La$_2$YInO in P4/mmm, tetragonal by r²SCAN+rVV10 => B$_0$ 76 GPa